Simulation summary

formula & space group & method & result \\
\hline
Zr$_{2}$Au$_{4}$Zn$_{3}$ & C2/m, no. 12 & r2SCAN meta-GGA & colour CIELAB (L*) 78; colour CIELAB (a*) 1; colour CIELAB (b*) 2; colour CIELAB (C*) 2 \\
Ca6RhAu5 & Immm & r2SCAN meta-GGA & mean Bader charge (Ca) 1.37 e; mean Bader charge (Rh) -1.52 e; mean Bader charge (Au) -1.34 e \\
KBiBeF$_{6}$ & P2$_{1}$/m, no. 11 & r2SCAN shifted to the HSE06 gap+SOC & onset of direct absorption at 1 per μm 5.91 eV; theoretical onset above band gap 0.05 eV; onset of direct absorption at 10 per μm 6.01 eV; direct absorption at 589 nm 0.00 per μm; efficiency of an ideal solar cell 0.5 μm thick by direct absorption 0.0 % \\
HfCoIn & Cmcm, no. 63 & r2SCAN meta-GGA & plasma frequency 4.30 eV; rms Fermi velocity 6.01 ×10⁵ m/s; resistivity times mean free path 16.9 ×10⁻¹⁶ Ω m²; lowest plasma frequency 2.44 eV; highest plasma frequency 5.30 eV; resistivity times mean free path along best axis 13.1 ×10⁻¹⁶ Ω m² \\
NiMnTe$_{3}$ & R-3, no. 148 & r2SCAN meta-GGA & field gradient Vzz (Ni) -0.36 ×10²¹ V/m²; field gradient's asymmetry (Ni) 0.00; quadrupole coupling size (Ni) 1.42 MHz; highest NQR line (Ni) 0.708 MHz; field gradient Vzz (Mn) 0.76 ×10²¹ V/m²; field gradient's asymmetry (Mn) 0.00 \\
orthorhombic In$_4$Au$_2$Pr & Pnma, No. 62 & r2SCAN meta-GGA & absorption of a small sphere in water (400 to 700 nm) 10 μm²/μm³; absorption of a small sphere in water (700 to 1350 nm) 3.7 μm²/μm³ \\
C$_{13}$H$_{8}$Br$_{2}$ClNO & P-1, no. 2 & r2SCAN+rVV10 & electrons per atom (filled shells, C 2p) 2.6; band centre from the valence band top (filled shells, C 2p) -5.13 eV; electrons per atom (filled shells, H 1s) 0.6; band centre from the valence band top (filled shells, H 1s) -6.30 eV; electrons per atom (filled shells, O 2p) 4.6; band centre from the valence band top (filled shells, O 2p) -4.99 eV \\
Ra2YbSnO6 & Fm-3m & r2SCAN meta-GGA & field gradient Vzz (Ra) -1.24 ×10²¹ V/m²; field gradient's asymmetry (Ra) 0.19; field gradient Vzz (Sn) -2.57 ×10²¹ V/m²; field gradient's asymmetry (Sn) 0.09; field gradient Vzz (O) 7.62 ×10²¹ V/m²; field gradient's asymmetry (O) 0.11 \\
Y$_{2}$TiNi$_{3}$Ge$_{4}$ & P-4m2, no. 115 & r2SCAN meta-GGA & electrons per atom (filled shells, Y 4d) 2.1; band centre from the Fermi level (filled shells, Y 4d) -2.79 eV; electrons per atom (filled shells, Ti 3d) 2.9; band centre from the Fermi level (filled shells, Ti 3d) -1.68 eV; electrons per atom (filled shells, Ni 3d) 8.9; band centre from the Fermi level (filled shells, Ni 3d) -2.13 eV \\
C$_{12}$H$_{16}$Br$_{2}$N$_{4}$NiO$_{4}$ & P2$_{1}$/c, no. 14 & HSE06 hybrid DFT & theoretical least direct gap 3.97 eV \\
AgIrS$_{2}$ & P2/c, no. 13 & r2SCAN meta-GGA & energy above hull 32 meV/atom; cohesive energy 4.34 eV/atom; density 7.95 g/cm³; formation energy with spin-orbit coupling -0.365 eV/atom \\
Sr3CaMg3 & Cmmm & r2SCAN meta-GGA & absorption of a small sphere in water (400 to 700 nm) 45 μm²/μm³; absorption of a small sphere in water (700 to 1350 nm) 7.1 μm²/μm³ \\
C$_{17}$H$_{16}$O$_{4}$S$_{2}$ & C2/c, no. 15 & r2SCAN+rVV10 shifted to the HSE06 gap & onset of direct absorption at 1 per μm 3.66 eV; theoretical onset above band gap 0.04 eV; onset of direct absorption at 10 per μm 3.87 eV; direct absorption at 589 nm 0.00 per μm; efficiency of an ideal solar cell 0.5 μm thick by direct absorption 0.7 % \\
PtAuSn$_{2}$ & P-3m1, no. 164 & r2SCAN meta-GGA & energy of formation -0.4 eV/atom \\
CrRh3Ir6 & P21/m & r2SCAN meta-GGA & energy of formation -0.1 eV/atom \\
SnSO$_{4}$ (stannous sulfate) & P2$_{1}$/c, no. 14 & r2SCAN shifted to the HSE06 gap & refractive index at long wavelengths 1.80; electronic permittivity 3.23; refractive index at 589 nm 1.83; birefringence at long wavelengths 0.050; birefringence at 589 nm 0.055; Abbe number 35 \\